Simulation summary

Ba2MgAu3Ga4 (P-4m2, no. 115)
functional: r2SCAN
magnitude of e²qQ/h at the Mg site: 2.04 MHz
highest Mg NQR frequency: 0.611 MHz